At the r2SCAN+rVV10 level, CdPaBr6 (space group C2/m) shows an effective mass of electrons of 1.90 m0.

At the r2SCAN+rVV10 level, LiTlSr₂Br₆ (space group R3) shows a nearest-neighbour bond length d(Li–Br) of 2.79 Å, a nearest-neighbour bond length d(Sr–Br) of 3.00 Å and a nearest-neighbour bond length d(Tl–Br) of 3.16 Å.

According to r²SCAN, ZrTi₂Pt₄Sb₄ (space group I-42m) has an occupation n_4d per Zr atom of 3.0, a band center ε_4d − E_VBM of occupied Zr states of -2.45 eV, an occupation n_3d per Ti atom of 2.8, a band center ε_3d − E_VBM of occupied Ti states of -1.88 eV, an occupation n_5d per Pt atom of 8.9 and a band center ε_5d − E_VBM of occupied Pt states of -3.83 eV.

At the r2SCAN+rVV10 level, PuSe₂Cl₄ (space group P-1) shows an electronic density of states at the Fermi level N(EF) of 0.81 per eV per atom.

According to HSE, K₂HoPuO₆ (space group Fm-3m) (remark: 4f levels left out) has a computed energy gap of 3.15 eV.

According to r2SCAN+rVV10 shifted to the HSE06 gap, C₁₄H₂₈MnN₆O₄S₂ (space group P-1) has a n(589 nm) at 38° from c of 1.63, a real part of the refractive index at 589 nm with the electric field 27° off the b axis of 1.64 and a n(589 nm) at 54° from c of 1.73.

At the r2SCAN+rVV10 level, BaPb₂Te₃ (space group Immm) shows an electron effective mass for density of states calculations of 0.81 m0, a CB effective density of states at 300 K of 1.8e+19 per cm³, an energy distance from the lowest conduction band to the next of 0.13 eV, an effective hole mass of 0.33 m0, a hole density-of-states effective mass of 0.56 m0 and a valence-band effective DOS at 300 K of 1e+19 per cm³.

At the r2SCAN+rVV10 shifted to the HSE06 gap level, C₈H₅NOS₂ (space group Pna2₁) shows a long-wavelength refractive index of 1.98, an electronic contribution to the dielectric constant of 3.90, a refractive index n (λ = 589 nm) of 2.07, a birefringence in the long-wavelength limit of 0.147, a birefringence Δn at 589 nm of 0.137 and an Abbe no. of 12.

According to r²SCAN, URhAl (space group P-62m) has an average Bader volume of U of 20.8 Å³, an average Bader volume of Rh of 25.5 Å³ and an average Bader volume of Al of 10.4 Å³.

According to r²SCAN, ScNi₂RuC (space group P4/mmm) has a shear modulus of 75.0 GPa, an E of 202 GPa, a Poisson's ratio of 0.34, a density of 7.63 g/cm³, a K of 214 GPa and a universal anisotropy index A^U of 0.97.

At the r2SCAN+U level, Y2Mn2O7 (space group Fd-3m) shows a valence-band effective DOS at 300 K of 2.9e+20 per cm³, a valence-band separation Ev1 − Ev2 within the VBM spin channel of 0.00 eV and an absolute energy difference between the majority- and minority-spin VBMs of 0.01 eV.

At the r²SCAN level, stannite Cu2CdSnS4 (space group I-42m) shows a stiffness matrix element C11 of 92.9 GPa, a stiffness matrix element C12 of 63.7 GPa, a stiffness matrix element C13 of 60.9 GPa, a stiffness matrix element C33 of 90.6 GPa, a stiffness matrix element C44 of 34.4 GPa and a stiffness matrix element C66 of 40.1 GPa.